| formula | space group | case | theory | result |
|---|---|---|---|---|
| YIr3Si2 | P6/mmm | - | DFT (PBEsol) | density of states within about 0.2 eV of the Fermi energy 0.314 states/eV per atom |
| Nb5Cr | Cmmm | +1% biaxial strain in the (001) plane | DFT (PBEsol) | density of states within about 0.2 eV of the Fermi energy 1.283 states/eV per atom; energy difference ΔE with respect to the unstrained lattice 2.334 meV/atom; average in-plane stress (tensile positive) 2.553 GPa |